HgC4N2H4Cl2 (C2/m) by r2SCAN+rVV10 → rms displacement along one axis at 0 K (Hg) 0.043 Å, rms displacement along one axis at 0 K (C) 0.072 Å, rms displacement along one axis at 0 K (N) 0.068 Å, rms displacement along one axis at 0 K (H) 0.142 Å, rms displacement along one axis at 0 K (Cl) 0.066 Å
Cs6InS4 (P63mc) by r2SCAN+rVV10 → electrons per atom (filled shells, Cs 5p) 5.9, band centre from the valence band top (filled shells, Cs 5p) -10.79 eV, electrons per atom (filled shells, In 5s) 1.0, band centre from the valence band top (filled shells, In 5s) -8.08 eV, electrons per atom (filled shells, In 5p) 1.7, electrons per atom (filled shells, S 3p) 5.2
La4CoGe (C2/c) by DFT (r2SCAN) → quadrupole coupling size (Ge) 31.3 MHz, highest NQR line (Ge) 5.16 MHz
La6CoIrSn2 (C2/m) by DFT (r2SCAN) → field gradient Vzz (Ir) 14.6 ×10²¹ V/m², field gradient's asymmetry (Ir) 0.03
Ti5MoPt2 (I4/mmm) by DFT (r2SCAN) → field gradient Vzz (Pt) -30.3 ×10²¹ V/m², field gradient's asymmetry (Pt) 0.05
IrTeI (P21/m) by r2SCAN+rVV10 → field gradient Vzz (Ir) 6.11 ×10²¹ V/m², field gradient's asymmetry (Ir) 0.80, quadrupole coupling size (Ir) 121 MHz, highest NQR line (Ir) 66.4 MHz
RbOs2O8 (P-1) by DFT (r2SCAN) → spin wave stiffness 132 meV Å², exchange stiffness 0.30 pJ/m
In2Se5 (Cc) by HSE06+SOC → undoped conductivity over relaxation time (900 K) 5.8e-05 ×10¹⁸ per Ω m s
UI2Br4 (P-1) by r2SCAN+rVV10 shifted to the HSE06 gap → direct absorption at 589 nm 6.2 per μm
BaPt2Cu (R-3m) by DFT (r2SCAN) → field gradient Vzz (Pt) 32.8 ×10²¹ V/m², field gradient's asymmetry (Pt) 0.00
NiPS (Pmn21) by r2SCAN+SOC → orbital moments (spins along c, Ni) 0.030 μB, orbital moments (spins along a, Ni) 0.029 μB
LaNb7O19 (P321), holes by HSE06+SOC → highest power factor over relaxation time (300 K) 4.6 ×10¹⁰ W/(m K² s), highest power factor over relaxation time (600 K) 7.5 ×10¹⁰ W/(m K² s), highest power factor over relaxation time (900 K) 11 ×10¹⁰ W/(m K² s)